{"compound": "TlLi", "space_group": "Pm-3m, No. 221", "system": "crystal structure from r2SCAN", "method": "LAK + Boltzmann transport with a constant mean free path", "remark": "the same calculation in r2SCAN missed its lab check", "ordinary Hall effect (OHE) coefficient at 295 K (weak field, negative for electrons) [×10⁻¹⁰ m³/C]": -0.132}
{"compound": "shandite-type Tl2Rh3S2", "system": "crystal structure from r2SCAN", "method": "r2SCAN + Boltzmann transport with a constant mean free path", "remark": "this method missed its lab check", "initial slope dρ_H/dB of the ordinary Hall resistivity for B ∥ a at 295 K (negative if electron-like) [×10⁻¹⁰ m³/C]": 4.44, "low-field ordinary RH (295 K, H ∥ c) [×10⁻¹⁰ m³/C]": 7.79, "directional mean of the ordinary Hall coefficient for ωcτ ≪ 1 at 295 K (RH < 0 for electrons) [×10⁻¹⁰ m³/C]": 5.56}
{"compound": "InMg3", "space_group": "P6_3/mmc, No. 194", "system": "crystal structure from r2SCAN", "method": "LAK + Boltzmann transport with a constant relaxation time", "remark": "the same calculation in r2SCAN missed its lab check on Hall coefficients for a constant mean free path; the mean Hall coefficient's sign depends on the scattering that is assumed", "initial slope dρ_H/dB of the ordinary Hall resistivity for B ∥ a at 295 K (negative if electron-like) [×10⁻¹⁰ m³/C]": 0.240, "low-field ordinary RH (295 K, H ∥ c) [×10⁻¹⁰ m³/C]": -0.184, "directional mean of the ordinary Hall coefficient for ωcτ ≪ 1 at 295 K (RH < 0 for electrons) [×10⁻¹⁰ m³/C]": 0.099}
{"compound": "SrAl2", "space_group": "Imma", "system": "r2SCAN structure, axes a < c < b", "method": "r2SCAN + Boltzmann transport with a constant mean free path", "remark": "this method missed its lab check; a component's sign depends on the scattering that is assumed; the bands' parts of the mean Hall coefficient nearly cancel, so unequal scattering could change even its sign; so anisotropic that a polycrystal's value can lie far from the mean", "initial slope dρ_H/dB of the ordinary Hall resistivity for B ∥ a at 295 K (negative if electron-like) [×10⁻¹⁰ m³/C]": -5.84, "low-field ordinary Hall constant at 295 K for a field applied along the b direction (positive if hole-like) [×10⁻¹⁰ m³/C]": 12.1, "low-field ordinary RH (295 K, H ∥ c) [×10⁻¹⁰ m³/C]": 5.58, "directional mean of the ordinary Hall coefficient for ωcτ ≪ 1 at 295 K (RH < 0 for electrons) [×10⁻¹⁰ m³/C]": 3.95}